Compound	Symmetry	Case	Method	Remark	Result	expt.
BaAuO$_2$	C2/m	temperature: 300	Boltzmann equation in the hybrid HSE06	-	average lattice thermal conductivity at room temperature from the Boltzmann transport equation (HSE06) 3.61 W/m·K; lattice thermal conductivity along the least conductive direction at room temperature (BTE, HSE06) 2.50 W/m·K; max-to-min anisotropy ratio of the phonon thermal conductivity at room temperature from HSE06 BTE calculations 2.19; phonon ⟨Γ/ω⟩ at room temperature (HSE06, BTE) 3.20 %; proportion of lattice thermal conductivity due to interband phonon tunnelling at room temperature (Boltzmann transport, HSE06) 5.10 %	-
CaMo2O4	Fd-3m	temperature: 300	Boltzmann equation in the hybrid HSE06	without scattering by spins	average lattice thermal conductivity at room temperature from the Boltzmann transport equation (HSE06) 1.28 W/m·K; lattice thermal conductivity along the least conductive direction at room temperature (BTE, HSE06) 1.08 W/m·K; max-to-min anisotropy ratio of the phonon thermal conductivity at room temperature from HSE06 BTE calculations 1.55	-
InAsO$_3$	R3m	temperature: 300	Boltzmann equation in the hybrid HSE06	-	average lattice thermal conductivity at room temperature from the Boltzmann transport equation (HSE06) 6.99 W/m·K; lattice thermal conductivity along the least conductive direction at room temperature (BTE, HSE06) 5.85 W/m·K; max-to-min anisotropy ratio of the phonon thermal conductivity at room temperature from HSE06 BTE calculations 1.29; phonon ⟨Γ/ω⟩ at room temperature (HSE06, BTE) 3.23 %; proportion of lattice thermal conductivity due to interband phonon tunnelling at room temperature (Boltzmann transport, HSE06) 1.90 %	-
CuHg$_2$GaSe$_4$	I$\bar{4}$2m	temperature: 300	Boltzmann equation in the hybrid HSE06	-	average lattice thermal conductivity at room temperature from the Boltzmann transport equation (HSE06) 1.38 W/m·K; lattice thermal conductivity along the least conductive direction at room temperature (BTE, HSE06) 1.07 W/m·K; max-to-min anisotropy ratio of the phonon thermal conductivity at room temperature from HSE06 BTE calculations 1.43; phonon ⟨Γ/ω⟩ at room temperature (HSE06, BTE) 5.30 %; proportion of lattice thermal conductivity due to interband phonon tunnelling at room temperature (Boltzmann transport, HSE06) 8.00 %	-
mcbirneyite (Cu$_3$V$_2$O$_8$)	-	temperature: 300	Boltzmann equation in the hybrid HSE06	without scattering by spins	average lattice thermal conductivity at room temperature from the Boltzmann transport equation (HSE06) 6.57 W/m·K; lattice thermal conductivity along the least conductive direction at room temperature (BTE, HSE06) 2.10 W/m·K; max-to-min anisotropy ratio of the phonon thermal conductivity at room temperature from HSE06 BTE calculations 5.26	-
2H-AgCoO2	P63/mmc	temperature: 300	Boltzmann equation in the hybrid HSE06	-	average lattice thermal conductivity at room temperature from the Boltzmann transport equation (HSE06) 81.93 W/m·K; lattice thermal conductivity along the least conductive direction at room temperature (BTE, HSE06) 46.36 W/m·K; max-to-min anisotropy ratio of the phonon thermal conductivity at room temperature from HSE06 BTE calculations 2.15; phonon ⟨Γ/ω⟩ at room temperature (HSE06, BTE) 0.39 %; proportion of lattice thermal conductivity due to interband phonon tunnelling at room temperature (Boltzmann transport, HSE06) 0.08 %	-
CuAu-I ordered InGaAs$_2$	-	temperature: 300	Boltzmann equation in the hybrid HSE06	-	average lattice thermal conductivity at room temperature from the Boltzmann transport equation (HSE06) 22.24 W/m·K; lattice thermal conductivity along the least conductive direction at room temperature (BTE, HSE06) 19.96 W/m·K; max-to-min anisotropy ratio of the phonon thermal conductivity at room temperature from HSE06 BTE calculations 1.17; phonon ⟨Γ/ω⟩ at room temperature (HSE06, BTE) 0.79 %; proportion of lattice thermal conductivity due to interband phonon tunnelling at room temperature (Boltzmann transport, HSE06) 0.22 %	In0.5Ga0.5As (alloy, F-43m): thermal conductivity 0.05 W/(cm K) (polycrystal, lattice part, minimum of the alloy series)
Zn$_3$BeO$_4$	I$\bar{4}$2m	temperature: 300	Boltzmann equation in the hybrid HSE06	-	average lattice thermal conductivity at room temperature from the Boltzmann transport equation (HSE06) 24.62 W/m·K; lattice thermal conductivity along the least conductive direction at room temperature (BTE, HSE06) 23.63 W/m·K; max-to-min anisotropy ratio of the phonon thermal conductivity at room temperature from HSE06 BTE calculations 1.06; phonon ⟨Γ/ω⟩ at room temperature (HSE06, BTE) 0.89 %; proportion of lattice thermal conductivity due to interband phonon tunnelling at room temperature (Boltzmann transport, HSE06) 0.91 %	-
Y$_6$MoO$_{12}$	R$\bar{3}$	temperature: 300	Boltzmann equation in the hybrid HSE06	-	average lattice thermal conductivity at room temperature from the Boltzmann transport equation (HSE06) 3.17 W/m·K; lattice thermal conductivity along the least conductive direction at room temperature (BTE, HSE06) 2.87 W/m·K; max-to-min anisotropy ratio of the phonon thermal conductivity at room temperature from HSE06 BTE calculations 1.31; phonon ⟨Γ/ω⟩ at room temperature (HSE06, BTE) 3.39 %; proportion of lattice thermal conductivity due to interband phonon tunnelling at room temperature (Boltzmann transport, HSE06) 19.26 %	-
niningerite (MgS)	-	temperature: 300	Boltzmann equation in the hybrid HSE06	-	average lattice thermal conductivity at room temperature from the Boltzmann transport equation (HSE06) 15.70 W/m·K; lattice thermal conductivity along the least conductive direction at room temperature (BTE, HSE06) 15.70 W/m·K; max-to-min anisotropy ratio of the phonon thermal conductivity at room temperature from HSE06 BTE calculations 1.00; phonon ⟨Γ/ω⟩ at room temperature (HSE06, BTE) 1.48 %; proportion of lattice thermal conductivity due to interband phonon tunnelling at room temperature (Boltzmann transport, HSE06) 1.33 %	-
Mg$_2$TeSe	R3m	temperature: 300	Boltzmann equation in the hybrid HSE06	-	average lattice thermal conductivity at room temperature from the Boltzmann transport equation (HSE06) 12.61 W/m·K; lattice thermal conductivity along the least conductive direction at room temperature (BTE, HSE06) 10.82 W/m·K; max-to-min anisotropy ratio of the phonon thermal conductivity at room temperature from HSE06 BTE calculations 1.25; phonon ⟨Γ/ω⟩ at room temperature (HSE06, BTE) 0.87 %; proportion of lattice thermal conductivity due to interband phonon tunnelling at room temperature (Boltzmann transport, HSE06) 0.52 %	-
GeSiO$_4$	P3$_1$21	temperature: 300	Boltzmann equation in the hybrid HSE06	-	average lattice thermal conductivity at room temperature from the Boltzmann transport equation (HSE06) 5.04 W/m·K; lattice thermal conductivity along the least conductive direction at room temperature (BTE, HSE06) 3.82 W/m·K; max-to-min anisotropy ratio of the phonon thermal conductivity at room temperature from HSE06 BTE calculations 1.96; average frequency-normalised phonon broadening at room temperature at the HSE06 level 1.9 %; fraction of the lattice thermal conductivity due to wave-like tunneling at room temperature with the HSE06 hybrid functional 7.72 %	-
AgAl$_5$S$_8$	F$\bar{4}$3m	temperature: 300	Boltzmann equation in the hybrid HSE06	-	average lattice thermal conductivity at room temperature from the Boltzmann transport equation (HSE06) 3.23 W/m·K; lattice thermal conductivity along the least conductive direction at room temperature (BTE, HSE06) 3.23 W/m·K; max-to-min anisotropy ratio of the phonon thermal conductivity at room temperature from HSE06 BTE calculations 1.00; phonon ⟨Γ/ω⟩ at room temperature (HSE06, BTE) 2.22 %	-
Ca$_4$BiI$_5$	C2/m	temperature: 300	Boltzmann equation in the hybrid HSE06	-	average lattice thermal conductivity at room temperature from the Boltzmann transport equation (HSE06) 0.80 W/m·K; lattice thermal conductivity along the least conductive direction at room temperature (BTE, HSE06) 0.42 W/m·K; max-to-min anisotropy ratio of the phonon thermal conductivity at room temperature from HSE06 BTE calculations 3.09; phonon ⟨Γ/ω⟩ at room temperature (HSE06, BTE) 4.57 %; proportion of lattice thermal conductivity due to interband phonon tunnelling at room temperature (Boltzmann transport, HSE06) 13.61 %	-
InOF	Fddd	temperature: 300	Boltzmann equation in the hybrid HSE06	-	average lattice thermal conductivity at room temperature from the Boltzmann transport equation (HSE06) 3.45 W/m·K; lattice thermal conductivity along the least conductive direction at room temperature (BTE, HSE06) 2.98 W/m·K; max-to-min anisotropy ratio of the phonon thermal conductivity at room temperature from HSE06 BTE calculations 1.37; phonon ⟨Γ/ω⟩ at room temperature (HSE06, BTE) 4.10 %; proportion of lattice thermal conductivity due to interband phonon tunnelling at room temperature (Boltzmann transport, HSE06) 19.00 %	-
CaLaMgTaO$_6$	Pc	temperature: 300	Boltzmann equation in the hybrid HSE06	-	average lattice thermal conductivity at room temperature from the Boltzmann transport equation (HSE06) 3.21 W/m·K; HSE06 lattice thermal conductivity along the least conductive direction at room temperature 2.88 W/m·K; max-to-min anisotropy ratio of the phonon thermal conductivity at room temperature from HSE06 BTE calculations 1.22; phonon ⟨Γ/ω⟩ at room temperature (HSE06, BTE) 2.80 %; proportion of lattice thermal conductivity due to interband phonon tunnelling at room temperature (Boltzmann transport, HSE06) 15.00 %	-